B2GP-PLYP-D3(BJ)//ωB97X-D3(BJ) gives the gas-phase ion-pair formation e⁻ + SiH3(nBu) → SiH2(nBu)⁺ + H⁻ + e⁻ (remark: not checked against measurements) a 0 K thermochemical limit for the reaction of 9.98 eV.

detailed balance with unit sticking on r2SCAN+rVV10//rev-vdW-DF2 gives SiBrI3 adsorbed on Si-terminated TiSi(210) (axes b < c < a) (remark: the same calculation in rev-vdW-DF2 missed its lab check on binding energies; an adsorbate has partly split; some starts fell apart, so it may be short-lived) a log10 k_des(200 °C) in s⁻¹ of -5.9, a log10 k_des(300 °C) in s⁻¹ of -2.0 and a log10 k_des(400 °C) in s⁻¹ of 0.7.

r2SCAN meta-GGA predicts that a S–H defect pair (S_O–H_i) in baddeleyite-type hafnium oxide (charge -1, at a 3-fold site of O, C1 symmetry, local vibrational mode: the 2nd highest of 3) has an ω_harm of 1207 1/cm and a harmonic frequency with the defect's H replaced by D of 871 1/cm.

r2SCAN with HSE06 band edges predicts that a Zn-for-In substitution in bixbyite indium oxide (No. 206) (Wyckoff 24d, CN = 6 (O), d_avg = 2.19 Å) (remark: this method missed its lab check on levels) has an E_ZPL (electron capture, initial charge 0) of 1.32 eV, a reorganisation energy λ for electron capture by a centre of charge 0 of 0.51 eV, a mean phonon energy Eph for capture of an electron by the 0 charge state of 59 meV, a Huang–Rhys factor (lower bound) for electron capture in the 0 charge state of 8.7, a classical NMP barrier (e⁻ capture, initial charge state 0) of 0.32 eV and a full width at half maximum of the emission band at 300 K for electron capture at charge 0 of 0.45 eV.

r2SCAN ΔSCF predicts that an In atom (with a share of the trapped electrons; neighbours O at 2.15, 2.19 and 2.26 Å; nearest metal In at 2.97 Å; 1.96 Å from the defect) at an O vacancy (charge 0; the missing O was bonded to 3 In and 1 Zn; nearest metals In at 2.0 Å, In at 2.4 Å, Zn at 2.6 Å, In at 2.8 Å and Zn at 3.4 Å) in indium zinc oxide (amorphous, 1 In per 1 Zn) (remark: not checked against measurements; a learned potential made the glass) has an In 3d binding energy relative to the average for indium in the defect-free film of -0.14 eV.

r2SCAN+rVV10 predicts that the reaction SiH4(g) + Cl* → SiH3* + HCl(g) (exchange with a surface group; the two bonds swap partners) at a surface Ge atom on Cl-covered Ge(001)-2×1 (2.56 nm² cell) (remark: not checked against measurements) has a pre-reaction adsorption energy, negative when bound of -0.12 eV, an overall reaction energy, from separated reactants to separated products of 0.16 eV, an energy of the adsorbed products relative to the separated reactants, before desorption of 0.02 eV and an E_des (product) of 0.15 eV.

transition-state theory on rev-vdW-DF2//r2SCAN+rVV10 predicts that the etch step (*Ge)2(*SiF)GeF + HF(g) → (*Ge)(*SiF)GeF2 + *GeH (HF breaking the Ge-Ge back bond) on Si0.5Ge0.5(100)-(2×1), with one F on each dimer atom (1.22 nm² cell) (remark: r2SCAN+rVV10 missed its lab check on barriers; one random arrangement of the alloy) has a common logarithm of the reaction frequency per free site in s⁻¹ at 25 °C, gas supplied at 1 Torr of -14.8, a common logarithm of the reaction frequency per free site in s⁻¹ at 250 °C, gas supplied at 1 Torr of -7.2, a common logarithm of the reaction frequency per free site in s⁻¹ at 600 °C, gas supplied at 1 Torr of -3.1, a log10 of the rate coefficient in s⁻¹ for crossing the activation barrier from the adsorbed state, 25 °C of -12.6, a log10 of the rate coefficient in s⁻¹ for crossing the activation barrier from the adsorbed state, 250 °C of -1.8 and a log10 of the rate coefficient in s⁻¹ for crossing the activation barrier from the adsorbed state, 600 °C of 4.0.

r2SCAN ΔSCF predicts that an O atom (bonded to 2 Ti at 1.94 to 2.00 Å and 2 Hf at 2.54 to 2.56 Å; 1.9 Å into the amorphous HfO2 from the electrode's outer plane) in a stack of amorphous HfO2 between TiN(001) electrodes with 5.2 more O per nm² (remark: atoms' shifts narrowly missed their lab check; one small model of the interface; the stack has a lower, rebuilt form; the shift's zero is unsure by a few tenths of an eV) has an O 1s XPS chemical shift referenced to the average binding energy of amorphous HfO2 sites 3 to 5.5 Å from the metal of -0.64 eV.

r2SCAN meta-GGA gives an O atom (bonded to 1 Ga and 2 Zn; 2.37 Å from the defect) at an O vacancy holding one H (charge +1; as H on metal; the missing O was bonded to 2 Ga and 2 Zn; nearest metals Zn at 1.8 Å, Zn at 2.0 Å, Ga at 2.5 Å, Zn at 3.0 Å and Ga at 3.0 Å) in gallium zinc oxide (amorphous, 1 Ga per 1 Zn) (remark: not checked against measurements; a learned potential made the glass; without the cell's charged background, about 0.2 eV higher per unit of positive charge; with the core hole its sign may differ) an initial-state oxygen 1s core-electron binding energy minus its mean value in the film without defects of -0.20 eV and a ΔEB(O 1s, initial state) with respect to the same site in the defect-free cell of 0.21 eV.

r2SCAN-D4//ωB97X-D3(BJ) gives dissociative attachment of a free electron to an isolated GaO molecule producing Ga and O⁻ (remark: not checked against measurements) a 0 K thermochemical limit for the reaction of 2.87 eV.

PBE0-D3(BJ) gives the gas-phase reaction GeF(OH)3 → Ge(OH)3 + F a BDE_298 of 517.6 kJ/mol and a molar reaction entropy Δ_rS_m at 298 K and 1 bar of 135 J/(mol K).

r2SCAN meta-GGA predicts that Si on B's site next to interstitial H in BN (F-43m) (charge 0) (remark: such values missed their lab check, which had only other elements) has an initial-state chemical shift of the B 1s binding energy with respect to the defect-free host, averaged over 3 atoms located 1.9 Å from the center of the defect of 0.36 eV, an initial-state chemical shift of the B 1s binding energy with respect to the defect-free host, averaged over 4 atoms located 2.8 Å from the center of the defect of 0.06 eV and an initial-state chemical shift of the B 1s binding energy with respect to the defect-free host, averaged over 3 atoms located 3.3 Å from the center of the defect of 0.23 eV.

PBEsol ΔSCF on r2SCAN+rVV10 geometries predicts that an O atom (in C4H9AlO; bonded to C and Al; accepting an H bond from O) of the adsorbed product of the step O-AlMe(OiPr)* + H → O-Al(OiPr)(CH2)* + H2 (earlier: AlMe2(OiPr) monomer binds at O-H and loses Me as CH4) on SiO2(101) (α-cristobalite, single SiOH: 4.9 nm⁻²) (surface concentration Γ = 0.61 nm⁻²) (remark: its lab check passed, but had no case like this; the product may have lower forms) has an EB(O 1s) (adsorbate-free surface E_vac = 0, calibrated to one experimental line) of 536.91 eV and an O 1s chemical shift referenced to the substrate's own O 1s line of -1.03 eV.

r2SCAN meta-GGA predicts that one boron atom captured by a single vacancy in ruthenium (No. 194) (nearest neighbors of B: 8 Ru) (remark: rough, from a coarse k-mesh) has a V_rel of -3.2 Å3.

optB88-vdW//rev-vdW-DF2 predicts that Ru(CO)3 adsorbed on Al-terminated RuAl(100) (remark: the same calculation in rev-vdW-DF2 missed its lab check) has a formation energy w.r.t. Ru(s) + CH4(g) + H2O(g) + H2(g) of 3.05 eV.

TASK on r2SCAN geometries gives the antiphase boundary on (110) in CdTe (F-43m) (after sliding sideways from the ideal structure, under 3% compressive strain along the plane's normal, counting the work against that constant stress, repeated every 30 Å) (remark: not checked against measurements) a computed band gap reduction of 0.852 eV, a valence band edge shift with respect to the perfect crystal of 0.533 eV and a ΔEc relative to the perfect crystal (positive = higher in energy) of -0.319 eV.

r2SCAN + spin-orbit coupling predicts that PbTaS2 (P63/mmc) (r2SCAN structure) has a ρλ along the a axis at constant λ of 16.3 ×10⁻¹⁶ Ω m², a ρλ along the c axis at constant λ of 51.4 ×10⁻¹⁶ Ω m² and a ρλ product (constant mean free path, from the direction-averaged conductivity) of 21.1 ×10⁻¹⁶ Ω m².

r2SCAN+rVV10//rev-vdW-DF2 gives MoF6_ads + AlH2_ads → MoF5_ads + AlH2F_ads over Mo(110) (remark: the same calculation in rev-vdW-DF2 missed its lab check; an adsorbed state has a lower form, perhaps behind a barrier; a lower path, on which other bonds change too, may exist; only an estimate, as no saddle converged) an activation energy relative to the separately adsorbed reactants of 0.16 eV.

PW6B95-D3(BJ)//ωB97X-D3(BJ) gives the reactant complex of the gas-phase protolysis Ir(EtCp)(cod) + CH3OH → Ir(CH3O)(cod) + EtCpH (singlet; EtCpH: 1-ethylcyclopentadiene, cod: 1,5-cyclooctadiene) (remark: not checked against measurements) an enthalpy minus the summed enthalpies of the isolated reactants, all at 298 K of -26.6 kJ/mol.

ωB97M-V//ωB97X-D3(BJ) gives gaseous PtMe(cod)⁻ (rearranged, anion of: (1,5-cyclooctadiene)(methyl)platinum) a spin degeneracy of the electronic ground state of 1.

PBE0-D3(BJ) predicts that gaseous CH2CCHC(CH2)OH has a shortest carbon-hydrogen distance of 1.080 Å, a longest C–H bond distance of 1.09 Å, a minimum C-C distance of 1.300 Å, a longest C-C bond length of 1.46 Å, a bond length d(C–O) of 1.35 Å and a bond length d(O–H) of 0.96 Å.

ωB97M-V/C-PCM//B3LYP-D4 gives the aqueous cleavage of the Si-O bond of SiF3-OSi(CH3)3 (a cluster model of a silylated oxide or low-k film) by F⁻ (associative attack at 1 molar etchant, with 3 more water molecules included explicitly) (remark: this method missed its lab check; the change with temperature is unreliable) a log₁₀(k_TST/s⁻¹) per bond (80 °C, [etchant] = 1 M) of 4.8.

r2SCAN ΔSCF predicts that an O–vacancy defect pair (O_P–V_In) in zinc-blende indium phosphide (charge -2, atom: P with 3 In at 2.52 to 2.53 Å, 2.2 Å from the defect) (remark: such values missed their lab check, which had only other elements; one k-point can split like atoms by about 0.3 eV) has a ΔBE(P 2p) vs. defect-free bulk of -1.03 eV, an initial-state contribution to the P 2p core-level shift relative to the perfect crystal of -1.01 eV and a final-state term of the P 2p CLS (referenced to the defect-free bulk) of -0.02 eV.

DD-PBE0 gives chlorine substituting for oxygen in amorphous indium zinc oxide with In:Zn = 5:1 (remark: a learned potential made the glass; not checked against measurements; some sites trap no further electrons; some of its traps are shallow in r2SCAN, and may ionise in a larger cell) a site-to-site variation (standard deviation) of the +1/-1 defect level of 0.23 eV.

DFT (PBEsol) predicts that (Al, F) co-doped rutile TiO2 with 1 Al replacing Ti and 1 F replacing O in 8 formula units (most stable ordering identified (Cm), optimized at zero stress, undistorted rutile axes labeled so that a ≤ b) (remark: the same calculation in PBEsol on the r2SCAN+rVV10 structure missed its lab check) has an electronic dielectric constant along a of 6.25, a high-frequency dielectric constant along b of 6.25 and a high-frequency dielectric constant along c of 7.35.

r2SCAN meta-GGA predicts that an O atom (bonded to 2 In and 1 Ga; to 2 In, 1 Ga and 1 Zn without the defect; 3.06 Å from the defect) at an O vacancy (charge +2; the missing O was bonded to 1 In, 1 Ga and 1 Zn; nearest metals In at 2.6 Å, Zn at 2.7 Å, Zn at 2.8 Å, Ga at 2.9 Å and In at 3.1 Å) in a-InGaZnO4 (cooling rate 270 K/ps) (remark: such values missed their lab check; a learned potential made the glass; includes a lasting rearrangement of the glass) has a ¹⁷O quadrupolar coupling constant C_Q of 4.83 MHz and an electric-field-gradient (EFG) asymmetry η of 0.12.

HSE06 (partly with r2SCAN force constants) + T-matrix and Boltzmann transport predicts that a H interstitial in zinc-blende gallium phosphide (+1 charge state, excluding phonon scattering by free carriers) (remark: the same calculation in r2SCAN missed its lab check on dopants that give free carriers; the defect's scattering is probably a little low; rough, as an atom is too loosely held to be harmonic) has a κ_lat(300 K) at a defect concentration of 1×10¹⁷ cm⁻³ of 112 W/mK, a phononic thermal conductivity at 300 K with 1 × 10¹⁸ defects per cubic centimeter of 101 W/mK, a κph (T = 300 K, n_def = 1 × 10¹⁹ cm⁻³) of 71.0 W/mK, a lattice thermal conductivity at 300 K for a defect concentration of 1 × 10²⁰ cm⁻³ of 36.0 W/mK and a lattice thermal conductivity at 300 K for a defect concentration of 1 × 10²¹ cm⁻³ of 13.7 W/mK.

r2SCAN+rVV10 gives a shorted ferroelectric capacitor with P4mm PbTiO3(001) meeting the terminal Ru plane of RuAl(001) at both interfaces (film: 17 cation layers, termination: TiO2, electrodes: RuAl (CsCl prototype) strained to the film, model: abrupt single-domain) (remark: not checked against measurements; the electrode is strained by up to 8.0%; carriers spilled into the film in r2SCAN+rVV10, so barriers and fields reflect a pinned band edge, not the interface) an electric field across the film thickness (negative when opposing the polarisation) of -2.9 MV/cm.

HSE06 (partly with r2SCAN force constants) + T-matrix and Boltzmann transport predicts that Mo on Ga's site in alpha-Ga2O3 (R-3c) (charge +3, no free-carrier scattering, 1e20 defects/cm³, averaged over directions) (remark: the same calculation in r2SCAN missed its lab check on dopants that give free carriers; the change in the bonds probably reaches beyond the atoms calculated) has a lattice thermal conductivity at 300 K with defect scattering from the mass difference only of 14.5 W/mK.

RPBE predicts that PdIn (Pm-3m) (remark: not checked against measurements) has a resistivity–mean free path product, constant-λ approximation of 9.15 ×10⁻¹⁶ Ω m².

HSE06 hybrid DFT gives an Ar interstitial in LiNbO3-type lithium tantalate (remark: the carriers may be the host's own; a lower state may be missing; the guest may have taken a host atom's site; a charge may not be stable; the host's gap is unsure; this method missed its lab check) a trap level Et − Ev (4+/3+) of 1.26 eV, a trap depth Ec − Et (4+/3+) of 4.22 eV, a trap level Et − Ev (3+/2+) of 1.48 eV and a trap depth Ec − Et (3+/2+) of 4.01 eV.

ωB97X-D3(BJ) gives gaseous GeMe3(SiCl3)⁺ (doublet, cation of: trimethyl(trichlorosilyl)germane) a Ge–C distance (center to ligand) of 1.926 Å, a Ge-Si internuclear distance of 2.655 Å, an angle subtended at Ge by two C atoms of 118 degrees, a smallest C–Ge–Si valence angle of 98 degrees and a maximum C–Ge–Si valence angle of 99 degrees.